r2SCAN meta-GGA gives tetragonal O10 Pa1 Th4 (I4/m, no. 87) a m* of holes parallel to the (001) plane of 9.3 m0 and a c-axis hole mass mh,c of 4.8 m0. r2SCAN meta-GGA predicts that orthorhombic Sc1 Se3 Y1 (Cmcm, no. 63) has a c-axis hole mass mh,c of 0.28 m0, a hole effective mass along the b axis of 0.95 m0 and an effective hole mass parallel to a of 1.0 m0. r2SCAN+rVV10 predicts that monoclinic Au2 K1 Na3 Sb2 (Pm, no. 6) has a valence-band hole effective mass at an angle of 13° to the reciprocal axis a* of 1.9 m0 and a hole effective mass perpendicular to that direction of 0.61 m0. r2SCAN+rVV10 predicts that K3Dy2YTe6 (C2/m) has a hole effective mass along the b axis of 0.37 m0, an effective hole mass parallel to a of 0.38 m0 and a hole effective mass perpendicular to the ab plane of 2.2 m0. r2SCAN+rVV10 gives triclinic Ge1 Pu1 Rb1 S4 (P-1, no. 2) an effective mass of holes at 10° to the ac-plane normal of 14 m0 and a mh* (10° from a) of 48 m0. r2SCAN meta-GGA gives Pr3TaO7 (Cmcm) a hole effective mass along the b axis of 1.0 m0, an effective hole mass parallel to a of 2.5 m0 and a c-axis hole mass mh,c of 5.3 m0. r2SCAN meta-GGA gives AgHg2PdF8 (P2/m) a hole effective mass at 13° from [101] of 1.6 m0, a hole effective mass at 9° from [10−1] of 19 m0 and a hole effective mass along the b axis of 23 m0. r2SCAN meta-GGA predicts that orthorhombic Cl1 Cu3 Er1 O8 Se2 (Pmmn, no. 59) has a hole effective mass along the b axis of 1.0 m0, an effective hole mass parallel to a of 2.6 m0 and a c-axis hole mass mh,c of 12 m0. r2SCAN meta-GGA predicts that HfZrNi2Sn2 (Pm) has a hole effective mass along the b axis of 0.80 m0, a hole effective mass at 3° from [10−1] of 0.82 m0 and a valence-band hole effective mass at an angle of 24° to the reciprocal axis a* of 0.84 m0. r2SCAN+rVV10 predicts that monoclinic Ag5 Ba2 Gd1 Se6 (C2/m, no. 12) has a hole effective mass along the b axis of 0.39 m0, a hole effective mass at 21° from [10−1] of 1.1 m0 and a hole effective mass at 9° from [101] of 2.1 m0. r2SCAN meta-GGA gives 6H-Ba3ZnSb2O9 a m* of holes parallel to the (001) plane of 2.0 m0 and a c-axis hole mass mh,c of 3.5 m0. r2SCAN meta-GGA predicts that triclinic F5 O2 Pb2 V1 (P-1, no. 2) has a hole effective mass at 16° from [1−1−1] of 2.0 m0, a hole effective mass at 13° from [110] of 2.4 m0 and a hole effective mass at 13° from [101] of 8.7 m0. r2SCAN meta-GGA gives rhombohedral O3 Pb1 Ti1 (R-3c, no. 167) a m* of holes parallel to the (001) plane of 0.54 m0 and a c-axis hole mass mh,c of 0.50 m0. r2SCAN meta-GGA gives rhombohedral Cs3 O8 Pu1 Y3 (R-3m, no. 166) a m* of holes parallel to the (001) plane of 5.7 m0 and a c-axis hole mass mh,c of 43 m0. r2SCAN+rVV10 predicts that K2Ge3Br8 (C2/m) has a hole effective mass along the b axis of 1.9 m0, a mh* (11° from a) of 6.0 m0 and a mh* (11° from c*) of 7.6 m0. r2SCAN+rVV10 gives monoclinic B2 Ba3 Se6 (C2/m, no. 12) an effective hole mass parallel to a of 0.34 m0 and a hole effective mass along the b axis of 0.42 m0. r2SCAN+rVV10 predicts that tetragonal Ag1 Al1 Ge1 Se4 (I-4, no. 82) has a m* of holes parallel to the (001) plane of 1.2 m0 and a c-axis hole mass mh,c of 2.2 m0. r2SCAN+rVV10 gives triclinic C12H11N5O6S (P-1, no. 2) an effective mass of holes at 12° to the ac-plane normal of 3.4 m0 and a mh* (7° from a) of 19 m0. r2SCAN+rVV10 gives monoclinic Rb1 S4 Sb1 Sr1 (P21/m, no. 11) a hole effective mass along the b axis of 0.30 m0, a mh* (7° from a) of 12 m0 and a mh* (7° from c*) of 28 m0. r2SCAN meta-GGA predicts that monoclinic Cr1 H7 Li3 (Cm, no. 8) has a hole effective mass at 3° from [10−1] of 25 m0 and a hole effective mass along the b axis of 34 m0. r2SCAN+rVV10 predicts that trigonal Cd2 Cl9 Cs3 Mg1 (P-3m1, no. 164) has a m* of holes parallel to the (001) plane of 2.6 m0 and a c-axis hole mass mh,c of 3.4 m0. r2SCAN+U gives Ba2MnTaO6 (I4/mmm) a m* of holes parallel to the (001) plane of 2.2 m0 and a c-axis hole mass mh,c of 0.33 m0. r2SCAN meta-GGA predicts that monoclinic La2 Mo1 O6 (P21/c, no. 14) has a hole effective mass along the b axis of 2.5 m0, a c-axis hole mass mh,c of 5.2 m0 and a mh* normal to the bc plane of 11 m0. r2SCAN+rVV10 gives triclinic C8H14N4O6P2 (P-1, no. 2) an effective hole mass parallel to a of 3.0 m0. r2SCAN+rVV10 predicts that triclinic C4H8Cl2N8Zn (P-1, no. 2) has a hole effective mass at 28° from [110] of 11 m0 and a hole effective mass at 2° from [1−10] of 17 m0. r2SCAN+rVV10 gives rhombohedral Br8 Ca3 Sn1 (R-3m, no. 166) a m* of holes parallel to the (001) plane of 1.3 m0 and a c-axis hole mass mh,c of 3.0 m0. r2SCAN+U predicts that Zn3Al4Cr2O12 (C2/m) has a hole effective mass along the b axis of 2.9 m0 and a hole effective mass at 21° from [101] of 19 m0. r2SCAN meta-GGA predicts that CeMgS3 (P21/m) has a hole effective mass at 10° from [10−1] of 0.25 m0, a hole effective mass along the b axis of 0.51 m0 and a hole effective mass at 12° from [101] of 0.78 m0. r2SCAN meta-GGA gives triclinic F6 Pt1 Sc1 (P-1, no. 2) a mh* (20° from b) of 10 m0 and a hole eff. mass (10° from c) of 38 m0. r2SCAN+rVV10 gives triclinic C14H13Cl2NO2S (P-1, no. 2) an effective hole mass parallel to a of 3.0 m0 and a hole effective mass at 3° from [011] of 22 m0. r2SCAN+rVV10 predicts that monoclinic Ba3 Ce1 P6 Th2 (C2/m, no. 12) has a mh* (2° from a) of 0.75 m0, a hole effective mass along the b axis of 0.78 m0 and a mh* (2° from c*) of 1.1 m0. r2SCAN meta-GGA predicts that orthorhombic Ba1 Cu3 F9 (Amm2, no. 38) has a hole effective mass along the b axis of 1.0 m0, an effective hole mass parallel to a of 7.8 m0 and a c-axis hole mass mh,c of 8.3 m0.